r2SCAN+D3(BJ)-ATM gives neutral Al on the Cu site (Al_Cu) (7-fold site) in Al2Cu9Sc [C2/m] (36 atoms per supercell) an electronic density of states near the Fermi level (within about 0.4 eV) of 0.427 states/eV per atom.

HSE03 gives neutral Sc on the Nb site (Sc_Nb) in Ba3Nb2O9Sc [P-3m1] (45 atoms per supercell) (remark: doubtful: the average over energy may be far from the value at the Fermi level itself, and can even change the other way) an electronic density of states near the Fermi level (within about 0.4 eV) of 0.144 states/eV per atom.

r2SCAN+rVV10 predicts that a neutral Al-site vacancy (V_Al) in Al2CLaMn2 [P4/mmm] (24 atoms per supercell) has an electronic density of states near the Fermi level (within about 0.4 eV) of 0.465 states/eV per atom, a spin polarization near E_F of 13.56 %, a net spin magnetic moment per cell of 22.19 μB and a highest spin magnetic moment among all atomic sites of 3.046 μB.

DFT-HSE06 predicts that a W substitutional on U (W_U) in O4UY [I4_1/amd] (substituted fraction x = 1/4) (remark: doubtful) has an electronic density of states near the Fermi level (within about 0.4 eV) of 0.002 states/eV per atom.

DFT-HSE06 predicts that a Be substitutional on Al (Be_Al) (site 1 of 3) in Al5Mo [P6_322] (substituted fraction x = 1/40) has an electronic density of states near the Fermi level (within about 0.4 eV) of 0.147 states/eV per atom.

DFT-HSE06 predicts that Ag substituting for Nb (site 2 of 2) in monoclinic Nb6C5 [C2/m] (1 in 18) has an electronic density of states near the Fermi level (within about 0.4 eV) of 0.245 states/eV per atom.

DFT-r2SCAN gives neutral Ag on the Cu site (Ag_Cu) in AgCu2 [I4/mmm] (27 atoms per supercell) an electronic density of states near the Fermi level (within about 0.4 eV) of 0.272 states/eV per atom.

DFT-HSE06 predicts that Ag4S4SeTe [Cm] has an electronic density of states near the Fermi level (within about 0.4 eV) of 0.383 states/eV per atom.

LAK gives C3Ga2N3V8 [P-3m1] an electronic density of states near the Fermi level (within about 0.4 eV) of 0.602 states/eV per atom.

DFT (LDA) predicts that CdHgOSe [Pca2_1] has an electronic density of states near the Fermi level (within about 0.4 eV) of 0.257 states/eV per atom.

r2SCAN+SOC predicts that Sn substituting for Bi in Y2Ge2Bi [P4/mbm] (1 in 6) has an electronic density of states near the Fermi level (within about 0.4 eV) of 0.473 states/eV per atom.

DFT-r2SCAN gives Hf4ZrC4N [R3m] an electronic density of states near the Fermi level (within about 0.4 eV) of 0.140 states/eV per atom.

DFT-r2SCAN gives Ta5W4Co [P4/mmm] an electronic density of states near the Fermi level (within about 0.4 eV) of 0.703 states/eV per atom.

DFT (LDA) gives Ga2GeMnSr [P2/m] an electronic density of states near the Fermi level (within about 0.4 eV) of 0.585 states/eV per atom, a spin polarization near E_F of 11.03 % and a highest spin magnetic moment among all atomic sites of 0.247 μB.

DFT-r2SCAN predicts that a Ga substitutional on Al (Ga_Al) (next to 3 Ag, 5 Al and 5 Cu) in AgAl5Cu2 [Cm] (substituted fraction x = 1/15) has an electronic density of states near the Fermi level (within about 0.4 eV) of 0.271 states/eV per atom.

DFT-r2SCAN predicts that a La substitutional on Ba (La_Ba) in Ba2Ga3Pt4Sb [C222] (substituted fraction x = 1/6) has an electronic density of states near the Fermi level (within about 0.4 eV) of 0.383 states/eV per atom.

DFT-PBEsol gives RuTi2Zn [P4/mmm] an electronic density of states near the Fermi level (within about 0.4 eV) of 0.567 states/eV per atom.

DFT-PBEsol gives a neutral Pt-site vacancy (V_Pt) (site 2 of 5) in Pd7Pt5 [Cm] (36 atoms per supercell) an electronic density of states near the Fermi level (within about 0.4 eV) of 1.561 states/eV per atom.

r2SCAN+rVV10 gives Ti7Co6 [R-3m] an electronic density of states near the Fermi level (within about 0.4 eV) of 1.022 states/eV per atom.

DFT-r2SCAN predicts that a Sb substitutional on Si (Sb_Si) (site 4 of 7) in C3Si7 [Cm] (substituted fraction x = 1/21) has an electronic density of states near the Fermi level (within about 0.4 eV) of 0.115 states/eV per atom.

DFT-r2SCAN gives an Al substitutional on Pt (Al_Pt) (site 2 of 3) in FePt5 [C2/m] (substituted fraction x = 1/40) an electronic density of states near the Fermi level (within about 0.4 eV) of 0.820 states/eV per atom, a spin polarization near E_F of -0.22 %, a net spin magnetic moment per cell of 0.297 μB and a highest spin magnetic moment among all atomic sites of 3.519 μB.

rSCAN predicts that a neutral Al-on-Ga antisite (site 1 of 3) in Y2Pd3Ga4Al [P-4m2] (30-atom cell) has an electronic density of states near the Fermi level (within about 0.4 eV) of 0.470 states/eV per atom.

r2SCAN+SOC gives an In substitutional on Si (In_Si) (site 5 of 5) in Ni3PtSi5 [P3m1] (substituted fraction x = 1/20) an electronic density of states near the Fermi level (within about 0.4 eV) of 0.287 states/eV per atom.

r2SCAN+rVV10 predicts that a neutral N interstitial in Sr3Cr2O8 [R-3m] (26-atom cell) has an electronic density of states near the Fermi level (within about 0.4 eV) of 0.367 states/eV per atom, a spin polarization near E_F of 99.99 % and a net spin magnetic moment per cell of 1 μB.

MS1 predicts that a neutral Sr-site vacancy (V_Sr) in Au4Ga3InSr2 [P-4m2] (30 atoms per supercell) has an electronic density of states near the Fermi level (within about 0.4 eV) of 0.431 states/eV per atom.

rMS-RPBEl predicts that a Sn substitutional on Ge (Sn_Ge) (5-fold site) in Ge2Ir2Th [Cmme] (substituted fraction x = 1/12) has an electronic density of states near the Fermi level (within about 0.4 eV) of 0.498 states/eV per atom.

HISS predicts that a neutral Si vacancy (site 3 of 3) in Co2Ni2Si3Ge5 [Cm] (36-atom cell) has an electronic density of states near the Fermi level (within about 0.4 eV) of 0.221 states/eV per atom.

WC predicts that an In substitutional on Sn (In_Sn) in Cu2Sn [P4/nmm] (substituted fraction x = 1/8) has an electronic density of states near the Fermi level (within about 0.4 eV) of 0.322 states/eV per atom.

DFT-HSE06 gives In substituting for V in Ti2VO6 [C222] (1 in 4) an electronic density of states near the Fermi level (within about 0.4 eV) of 0.000 states/eV per atom, a net spin magnetic moment per cell of 2 μB and a highest spin magnetic moment among all atomic sites of 1.512 μB.

DFT-PBEsol predicts that BaLaN5Ti2 [P4/mmm] has an electronic density of states near the Fermi level (within about 0.4 eV) of 0.498 states/eV per atom.

DFT-HSE06 predicts that O4VW [Pmn2_1] has an electronic density of states near the Fermi level (within about 0.4 eV) of 0.108 states/eV per atom, a spin polarization near E_F of 32.52 % and a highest spin magnetic moment among all atomic sites of 1.517 μB.

PBEsol+SOC gives a neutral Mg-site vacancy (V_Mg) in CoMg2Zn3 [R-3m] (24 atoms per supercell) an electronic density of states near the Fermi level (within about 0.4 eV) of 0.496 states/eV per atom.